Simulation summary

diamond cubic Si (space group Fd-3m), substitutional C impurity adjacent to a substitutional In impurity, charge 0, spin 1/2, about Cs symmetry, nucleus: Si with 4 Si at 2.36 Å, 3.78 Å from the atom with the most spin, mean of 2 alike, the higher in isotropic coupling's size of 2 such; DD-PBE0 on HSE06 geometries (remark: the cell is far too small for this state; the isotropic part lacks core polarization); isotropic ²⁹Si hyperfine parameter A<sub>iso</sub>: -3.10 MHz; ²⁹Si anisotropic HFCC A<sub>aniso</sub> (A∥ = A<sub>iso</sub> + 2A_aniso): -3.13 MHz
3C-SiC (space group F-43m), Fe on Si's site, 3C polytype, charge -1, spin 5/2, about Td symmetry, nucleus: Si with 4 C at 1.85 to 1.89 Å, 3.08 Å from the atom with the most spin, mean of 12 alike; DFT-HSE06 (remark: the isotropic part lacks core polarization); isotropic ²⁹Si hyperfine parameter A<sub>iso</sub>: -4.01 MHz; ²⁹Si anisotropic HFCC A<sub>aniso</sub> (A∥ = A<sub>iso</sub> + 2A_aniso): -0.58 MHz